Task: estimate the PBEsol+SOC result for GeMnSc in #139.
Answer: electronic DOS in a window of about ±0.2 eV centered on the Fermi energy 1.165 states/eV per atom, maximum spin magnetic moment on a single atom 2.799 μB and largest single-atom μ_orb (magnitude) 0.019 μB

Task: estimate the PBEsol result for Ta4Au in Fmmm (+0.8% biaxial strain in the (001) plane).
Answer: electronic DOS in a window of about ±0.2 eV centered on the Fermi energy 0.949 states/eV per atom, total energy per atom referenced to zero strain 1.093 meV atom⁻¹ and average in-plane stress (tensile positive) 1.569 GPa